Computed values

Within r²SCAN+rVV10 on rescaled rev-vdW-DF2 geometries, outward diffusion of oxygen at the Si/Ti-terminated C54-TiSi2(131) surface (a < b < c axes, 1.4 O atoms/nm² coverage, out of the favoured site at most 2.15 Å below the surface into the favoured surface site) (remark: not checked against measurements; run without spin, though it may be magnetic) is found to have an overall energy barrier without zero-point correction of 0.13 eV.
The reaction O-Nb(OEt)4* + H2O → O-Nb(OH)(OEt)3* + EtOH (co-reactant's ligand exchange; following O-H* + Nb(OEt)5 → O-Nb(OEt)4* + EtOH; the grafted Nb is bonded to one O and one OH of the surface) on (101) face of α-cristobalite (SiO2) bearing 4.9 single silanols (≡Si–OH) per square nanometre (lateral cell size 1.63 nm²) was studied in r²SCAN+rVV10 (remark: this method missed its lab check on barriers; the path ends above the lowest product, and the step's own rise may be far lower), where its overall ΔE‡ including the desorption step (greatest rise from any state to any that follows it) equals 1.50 eV.
The ligand transfer F* + Ga(CH3)3 → CH3* + GaF(CH3)2, which hands CH3 to a top Hf atom (originally bonded to 5 F and 3 O) on surface-fluorinated monoclinic HfO2(-111) (F coverage: 18.3 atoms/nm²) (A = 1.31 nm² per surface cell) was studied in ωB97M-V//r²SCAN+rVV10 (remark: r2SCAN+rVV10 missed its lab check on barriers; a lower path may exist; a more strongly bound state lies off this path; the starting site has a lower form; the surface is metastable, as it has a lower form), where its Ea,overall (largest rise from any state to a later one, incl. desorption) equals 1.57 eV.
inward diffusion of O at the Al-terminated γ-TiAl(110) surface (indices of the four-atom cell, the most weakly bound atom of an adsorbed layer of 10.2 O atoms/nm² (7 per cell), with the others left on the surface, from its most stable site up to 2.15 Å deep to that 2.15 to 5 Å deep) was studied in RPBE on rescaled rev-vdW-DF2 geometries (remark: not checked against measurements; metastable, as a structure with another adatom moved lies lower), where its overall energy barrier without zero-point correction equals 1.34 eV.
Within HSE06-D3(BJ)//r²SCAN+rVV10, the ligand transfer F* + SiCl4 → Cl* + SiFCl3, which hands Cl to the added Zr atom (originally bonded to 6 F; already with 2 Cl in place of as many F) on β-ZrF4(100) with one added ZrF4 unit (A = 1.54 nm² per surface cell) (remark: r2SCAN+rVV10 missed its lab check on barriers; the product has a lower form) is found to have an Ea,overall (largest rise from any state to a later one, incl. desorption) of 0.94 eV.
The ligand transfer F* + HI → I* + HF, which hands I to a top Zn atom (originally bonded to 4 F and 1 O) on fluorinated (10-10) facet of wurtzite-phase ZnO carrying 11.9 F per square nanometre (A = 1.34 nm² per surface cell) was studied in rev-vdW-DF2//r²SCAN+rVV10 (remark: r2SCAN+rVV10 missed its lab check on barriers; a more strongly bound state lies off this path; the surface is metastable, as it has a lower form), where its Ea,overall (largest rise from any state to a later one, incl. desorption) equals 0.10 eV.
Within rev-vdW-DF2//r²SCAN+rVV10, the ligand transfer F* + Ga(CH3)3 → CH3* + GaF(CH3)2, which hands CH3 to a top Zr atom (originally bonded to 5 F and 3 O) on surface-fluorinated monoclinic ZrO2(-111) (F coverage: 18.0 atoms/nm²) (A = 1.33 nm² per surface cell) (remark: r2SCAN+rVV10 missed its lab check on barriers; a lower path may exist; a more strongly bound state lies off this path; the starting site has a lower form; the surface is metastable, as it has a lower form) is found to have an Ea,overall (largest rise from any state to a later one, incl. desorption) of 1.35 eV.
out-diffusion of H at the ferromagnetically ordered Ni(111) surface (least tightly bound of 5 adsorbed H per cell (10.5 per nm²), returning to its most stable surface site from its most stable site up to 2.15 Å below, with the others kept on the surface) was studied in RPBE on rescaled rev-vdW-DF2 geometries (remark: not checked against measurements), where its overall energy barrier without zero-point correction equals 0.21 eV.
Within r²SCAN+rVV10, the reaction O-H* + Sn(iPr)(NMe2)3 → O-Sn(iPr)(NMe2)2* + HNMe2 (first ligand exchange) on OH-covered bixbyite In2O3(111), bridging OH site density 3.4 per nm² (lateral cell area of 1.78 nm²) (remark: this method missed its lab check on barriers; the path ends above the lowest product, and the step's own rise may be far lower) is found to have an Ea,overall incl. desorption (largest energy increase from any state to a later one) of 0.90 eV.
Within rev-vdW-DF2, oxygen ingress at the stepped (211) face of iridium (adsorbed oxygen at 5.5 atoms per nm² (4 per cell), only the most loosely bound atom leaving the adlayer, from its most favorable surface site to its most favorable site at most 2.15 Å below the surface) (remark: not checked against measurements; the highest saddle may be that of a move along the surface; the saddle leads to a state with a displaced host atom) is found to have an overall energy barrier without zero-point correction of 2.15 eV.
The reaction N-H* + Mg(EtCp)2 → N-Mg(EtCp)* + EtCpH (first ligand exchange) on β-phase Si3N4(0001) at coverages of 6.0 NH2 nm⁻² and 6.0 NH nm⁻² (lateral cell size 1.50 nm²) was studied in rev-vdW-DF2//r²SCAN+rVV10 (remark: r2SCAN+rVV10 missed its lab check on barriers; includes a rearrangement after desorption), where its overall ΔE‡ including the desorption step (greatest rise from any state to any that follows it) equals 1.20 eV.
Within RPBE on rescaled rev-vdW-DF2 geometries, outward diffusion of H at the ferromagnetic Co(0001) surface (the most weakly bound atom of an adsorbed layer of 14.7 H atoms/nm² (7 per cell), with the others left on the surface, from its most stable site up to 2.15 Å deep to that on the surface) (remark: not checked against measurements; the saddle leads to a state with another adatom moved) is found to have an overall energy barrier without zero-point correction of 0.18 eV.